Computed values

Crystal, Method, Spin moment per W atom [μB]
Magnéli phase O₄₉W₁₈, DFT-LDA, 0.00